Simulation summary

crystal  space group  system  functional  remark  result
α-cristobalite SiO2(101) at a single-silanol coverage of 4.9 groups/nm²  -  etch step (*O)2SiCl2 + HCl(g) → (*O)SiCl3 + *OH (HCl breaking the Si-O back bond; once the site has reacted with 1 HCl), 1.63 nm² cell  transition-state theory on RPBE//r²SCAN+rVV10  r2SCAN+rVV10 missed its lab check on barriers  log base 10 of the number of barrier crossings per second per open site from the gas at 25 °C and 1 Torr -28.4; log base 10 of the number of barrier crossings per second per open site from the gas at 250 °C and 1 Torr -15.4; log base 10 of the number of barrier crossings per second per open site from the gas at 600 °C and 1 Torr -8.4
Mo at the symmetric Σ9 (114)[1-10] tilt GB in Ir (fcc)  -  substituting for Ir, 3.19 solute atoms per nm²  PBEsol with spin–orbit coupling + Landauer transport  the same calculation in r2SCAN missed its lab check on pure metals' clean boundaries; a lower structure may exist; may not be converged  added area-specific resistance vs. the undoped boundary 0.146 fΩ m²; ASR (area-specific resistance) 0.731 fΩ m²; mean electron reflection probability 58.7 %; Landauer conductance per unit cross-sectional area 0.8041 ×10¹⁵ S/m²
Al7BN8  #8  cobalt incorporated on the boron sublattice, an ordered alloy  r²SCAN with HSE06 band edges  less sure for a partly filled d or f shell; a charge may not be stable; the host's gap may be too narrow; this method missed its lab check  (+2/+1) double donor level above the valence band 0.27 eV; (+2/+1) double donor level below the conduction band 4.82 eV
gaseous Ni(CO)2(OH2)  -  name: aquadicarbonylnickel  binary-encounter-Bethe (BEB) theory on Hartree-Fock orbitals with an ωB97M-V threshold  not checked against measurements; its ionization threshold is unsure  total cross section for ionization by electron impact at 8 eV 0.0595 Å²; total cross section for ionization by electron impact at 10 eV 0.335 Å²; total cross section for ionization by electron impact at 12 eV 0.692 Å²; total cross section for ionization by electron impact at 15 eV 1.28 Å²
Zr adatom at a close-packed Ta(110) step  -  -  r²SCAN+rVV10  the slab's magnetism may be an artefact  energy change for attachment to the step from the lower terrace, relative to the terrace site -1.236 eV
NbOI2-type TiOCl2 monolayer  -  uniform polarization reversal at fixed lattice, s is the path length over all atoms  r²SCAN+rVV10  not checked against measurements  ferroelectric displacement of the metal cations along the M–O chain axis at s = 0.08 Å 0.18 Å; ferroelectric displacement of the metal cations along the M–O chain axis at s = 0.15 Å 0.15 Å; ferroelectric displacement of the metal cations along the M–O chain axis at s = 0.23 Å 0.10 Å; ferroelectric displacement of the metal cations along the M–O chain axis at s = 0.34 Å 0.02 Å; ferroelectric displacement of the metal cations along the M–O chain axis at s = 0.46 Å 0.00 Å
Si(110) surface with its remaining dangling bonds terminated by H  -  reaction CH3* + H* → CH4(g) (recombinative desorption) at two top atoms that face each other across a trough (Ge-CH3 and Ge-H), 1.25 nm² cell  transition-state theory on HSE06-D3(BJ)//r²SCAN+rVV10  r2SCAN+rVV10 missed its lab check on barriers; a state with two lone dangling bonds may have a lower, spin-polarized form  log k (base 10, s⁻¹) relative to the beginning of the reaction pathway, T = 400 °C -4.9; log k (base 10, s⁻¹) relative to the beginning of the reaction pathway, T = 600 °C -0.8; log k (base 10, s⁻¹) relative to the beginning of the reaction pathway, T = 800 °C 1.8; log k (base 10, s⁻¹) relative to the beginning of the reaction pathway, T = 1000 °C 3.6
InAl3P4  P-43m  interstitial B, an ordered alloy  HSE  a lower state may be missing; a charge may not be stable; the host's gap may be too narrow; this method missed its lab check  (+1/0) donor level above the valence band 1.72 eV; (+1/0) donor level below the conduction band 0.68 eV; (0/-1) acceptor level above the valence band 1.89 eV; (0/-1) acceptor level below the conduction band 0.51 eV
CH3CHOH on the (0001) face of ruthenium precovered by N,N′-dimethylacetamidinate at 3.1 per nm²  -  1.59 nm² cell, Me-amd: N,N'-dimethylacetamidinate  rev-vdW-DF2  -  d(C_ads–Ru_surf), shortest 2.15 Å; d(O_ads–Ru_surf), shortest 2.29 Å; longest C–H bond in the adsorbed species 1.12 Å; C–C bond length in the adsorbate 1.51 Å; C–O bond distance in the adsorbate 1.48 Å; O–H bond distance in the adsorbate 1.00 Å
single Nb dopant replacing a host atom 1.4 Å under the Mo(100) surface  -  -  rev-vdW-DF2  -  h_Nb above the clean-surface top atomic plane -1.41 Å; off-center displacement of Nb 0.03 Å; closest niobium–molybdenum contact distance 2.55 Å; partial charge on Nb from Bader analysis 0.55 e; maximum host-atom displacement Δr_max 0.09 Å
2H-aluminum nitride  -  pair made of germanium incorporated on the aluminum sublattice and germanium incorporated on the aluminum sublattice, charge +1, spin 1/2, about Cs symmetry, nucleus: Ge with 4 N at 1.94 to 2.20 Å, part of the defect and with the most spin  DD-PBE0 on HSE06 geometries  this charge is never the stable one; the isotropic part lacks core polarization  a_iso(⁷³Ge) -776 MHz; anisotropic ⁷³Ge hyperfine coupling constant b (A∥ = a + 2b) -6.81 MHz
vanadium adatom on titanium (0001)  -  -  GGA-PBEsol  the program warned about an electronic state  d_min(adatom–Ti) at the saddle point of the lowest-energy hopping path 2.26 Å; height above the topmost atom of the clean surface at the saddle point of the lowest-barrier hop 1.74 Å; magnitude of the adatom's Hirshfeld spin moment at the transition state of the lowest-barrier hop 2.36 μB
beta-Si3N4  P63/m  Tc on Si's site, charge 0, spin 1/2, about Cs symmetry, nucleus: N with 2 Si at 1.71 Å and 1 Tc at 2.02 Å, 2.02 Å from the atom with the most spin  PBEsol on HSE06 geometries  -  isotropic ¹⁴N hfcc -4.58 MHz; ¹⁴N dipolar HFCC A_dip (A∥ = A_iso + 2A_dip) 0.90 MHz; quadrupolar coupling constant C_Q for nitrogen-14 -2.20 MHz; net unpaired spin inside the atomic Voronoi polyhedron 0.028 electrons
hydroxylated alpha-phase Al2O3 (0001) with 15.3 × 10¹⁴ bridging OH groups per cm²  -  C atom (in CH3In; bonded to 3 H and In) of the adsorbed product of the step O-H* + O-InMe2* → (O)2InMe* + CH4 (earlier: InMe3 binds at O-H and loses Me as CH4), coverage 0.73 per nm²  HSE06 ΔSCF on r²SCAN+rVV10 geometries  its lab check passed, but had no case like this; the product may have lower forms  C 1s core-level binding energy (CLBE, from the surface's pre-adsorption vacuum level, aligned to one measured peak) 288.62 eV
pentatungsten trisilicide  #140  W5Si3-type structure, in tension along [110], other stresses relaxed  r²SCAN  this method missed its lab check; in r2SCAN an instability sets in before the peak  tensile σ_ideal (first true-stress peak) 28.3 GPa; theoretical strength as a fraction of the modulus of elasticity E 0.067
bare, unpassivated (10-10) GaN  -  C atom (in CH3; bonded to 3 H, and to Ga of the surface) of reacted Pt(MeCp)Me3 (split into C8H13Pt (on Ga and N) and CH3 (on Ga)), coverage 1.01 per nm²  HSE06 ΔSCF on r²SCAN+rVV10 geometries  its lab check passed, but had no case like this; other products may be lower  C 1s core-level binding energy (CLBE, from the surface's pre-adsorption vacuum level, aligned to one measured peak) 288.42 eV
reaction Cu(CH3C(O)CHC(CH2)O)(acac)* → Cu(acac)* + CH3C(O)CHC(CH2)O* on Al/Cu-terminated θ-CuAl2(101)  -  acac: acetylacetonate  harmonic transition-state theory on optB88-vdW//rev-vdW-DF2  the same calculation in rev-vdW-DF2 missed its lab check on barriers; the saddle has no imaginary mode on a rigid slab; further bonds break past the saddle  200 °C forward rate constant, log10(k/s⁻¹) 12.4; 300 °C forward rate constant, log10(k/s⁻¹) 12.4; 400 °C forward rate constant, log10(k/s⁻¹) 12.4; 300 °C reverse rate constant per site at unit coverages, log10(k/s⁻¹) 8.2
Si vacancy defect near the (001) Si/HfO2 interface  -  1.6 Å into the Si from interface 2, the lower (001) face of Si against HfO2, at a site bonded to 4 Si  HISS  one site in one model; shallow levels aren't counted; the defect moves or rebonds away from this site; includes a wider rearrangement of the stack; a charge may be bound only by the small cell  ground-state charge state in the p-type limit (E_F at the Si VBM) 2 e; stable charge state at the Si CBM -2 e
amorphous In-Ga-O with In:Ga = 3:1  -  In atom (bonded to 6 O; 2.54 Å from the defect) at interstitial H (charge +1; as a hydroxyl; nearest metals In at 2.5 Å, In at 2.7 Å, In at 2.9 Å, In at 3.0 Å and In at 3.1 Å)  HSE06 on r²SCAN geometries  such values missed their lab check, which had only other elements; a learned potential made the glass  quadrupole coupling constant C_Q of ¹¹⁵In -143 MHz
glassy MgSiO3  -  reaction Si-O + H2 → Si-H + H-O of one molecule with one Si-O bond, at one 1.65 Å bond picked for a low transition state, with the attacked Si bonded to 4 O, and the leaving O to 1 Si and 2 Mg at angles of 93° and 113° to the bond  PBE0-D3(BJ) on r²SCAN+rVV10 geometries  a learned potential made the glass  calculated E_LUMO − E_HOMO at Γ for the starting cell without the molecule 6.43 eV; calculated E_g(Γ) of the cell in the reactant complex 6.54 eV; calculated Γ-point band gap of the product supercell 6.40 eV
adsorbed CF3CHO on Rh(100)  -  -  rev-vdW-DF2  -  adsorption-induced change in zero-point energy -0.01 eV; Bader net charge Q_ads -0.66 e; work function shift on adsorption at 1 adsorbate per 1.16 nm² 0.27 eV; harmonic ν_max of the adsorbate 2124 cm-1
zinc-blende gallium arsenide  -  pair made of zinc incorporated on the gallium sublattice and arsenic on the gallium site, charge -1  r²SCAN  -  Bader charge on a single As atom at 4.4 Å from the defect centre -0.57 e; Ga Bader charge averaged over 2 atoms located 5.2 Å from the center of the defect 0.66 e; Ga Bader charge averaged over 2 atoms located 5.3 Å from the center of the defect 0.66 e; Bader charge on a single Ga atom at 6.0 Å from the defect centre 0.66 e
shorted ferroelectric capacitor with P4mm PbTiO3(001) meeting the terminal Ru plane of RuAl(001) at both interfaces  -  16 cation planes thick, ending in TiO2 below and PbO above, CsCl-type RuAl strained to fit the film, abrupt single-domain model  r²SCAN+rVV10  not checked against measurements; the electrode is strained by up to 8.0%; carriers spilled into the film in r2SCAN+rVV10, so barriers and fields reflect a pinned band edge, not the interface  shift in the average of the top and bottom electron barriers on switching the polarization from down to up 0.60 eV; top-electrode voltage needed to cancel the built-in energy bias between the two polarities, to first order -0.25 V
zinc-blende InP  F-43m  S on P's site next to interstitial H, in its lowest form at each charge  HSE  the pair may not be bound  relaxation volume in charge state +2 with the Fermi level at the valence band maximum 18.3 Å3; relaxation volume ΔV_rel of the +2 charge state, Fermi energy at the conduction band edge 46.7 Å3; lowest (most negative or least positive) strain derivative of the formation energy among defect orientations, (001) biaxial tension, charge state +2, Fermi level at the valence band maximum -75 meV/%; upper bound over defect orientations of the formation energy change per unit tensile biaxial strain in the (001) plane, charge +2, Fermi level at VBM -73 meV/%; strain derivative of the defect formation energy for uniaxial stress along [110] (tensile strain positive), charge state +2, E_F at the VBM, minimum over defect orientations -48 meV/%; maximum strain derivative of the defect formation energy over orientations, uniaxial tension along [110], charge state +2, Fermi level at the VBM -24 meV/%